DFT results

tungsten diselenide (0001)/magnesium aluminate (111) heterojunction; r2SCAN+rVV10 with HSE06 band edges; valence band discontinuity ΔEv (positive if higher in WSe2): 0.497 eV; conduction band discontinuity ΔEc (positive if higher in WSe2): -5.36 eV
zinc indium telluride (100)/titanium dioxide (110) (P4_2/mnm) heterojunction; r2SCAN+rVV10 with HSE06 band edges; valence band discontinuity ΔEv (positive if higher in ZnIn2Te4): 2.59 eV; conduction band discontinuity ΔEc (positive if higher in ZnIn2Te4): 0.662 eV
Cu2SiS3(010)/barium stannate (110) heterojunction; r2SCAN+rVV10 with HSE06 band edges; valence band discontinuity ΔEv (positive if higher in Cu2SiS3): 2.35 eV; conduction band discontinuity ΔEc (positive if higher in Cu2SiS3): 2.28 eV
rhombohedral molybdenum disulfide (0001)/CaPtO3(010) heterojunction; r2SCAN+rVV10 with HSE06 band edges; valence band discontinuity ΔEv (positive if higher in MoS2): -0.0685 eV; conduction band discontinuity ΔEc (positive if higher in MoS2): -1.77 eV
bismuth germanate (100)/CZTS(001) heterojunction, coincidence cell 2; r2SCAN+rVV10 with HSE06 band edges; valence band discontinuity ΔEv (positive if higher in Bi4Ge3O12): -2.24 eV; conduction band discontinuity ΔEc (positive if higher in Bi4Ge3O12): 1.01 eV
Pbam Ca2SnO4(101) on P42/mnm SnO2(110); r2SCAN+rVV10 with HSE06 band edges; valence band discontinuity ΔEv (positive if higher in Ca2SnO4): 1.48 eV; conduction band discontinuity ΔEc (positive if higher in Ca2SnO4): 3.10 eV
zinc selenide (110)/lutetium oxide (110) heterojunction; r2SCAN+rVV10 with HSE06 band edges; valence band discontinuity ΔEv (positive if higher in ZnSe): 1.56 eV; conduction band discontinuity ΔEc (positive if higher in ZnSe): -1.82 eV
magnesium germanide (110)/CdZnTe2(100) [zincblende (110)] heterojunction; r2SCAN+rVV10 with HSE06 band edges; valence band discontinuity ΔEv (positive if higher in Mg2Ge): 0.914 eV; conduction band discontinuity ΔEc (positive if higher in Mg2Ge): -0.194 eV